Computed values

r2SCAN+rVV10 predicts that HgCs (space group P-1) has a computed band gap of 0.00 eV.
DFT-HSE06 predicts that AlFe3Ta2Sb (space group Pnma) has a computed band gap of 1.31 eV.
DFT-HSE06 gives AcAsS (space group Pnma) a computed band gap of 0.99 eV.
DFT-HSE06 gives Ba2P (space group P63/mmc) a computed band gap of 0.00 eV.
DFT-HSE06 gives Mn2As2O7 (space group C2) a computed band gap of 3.28 eV.
DFT-HSE06 predicts that Hf5Te4 (space group I4/m) has a computed band gap of 0.00 eV.
r2SCANh predicts that Zn12Sn12BiAs6P17 (space group P1) has a computed band gap of 1.31 eV.
DFT-HSE06 predicts that Zr16Li31N31 (space group P3m1) has a computed band gap of 1.53 eV.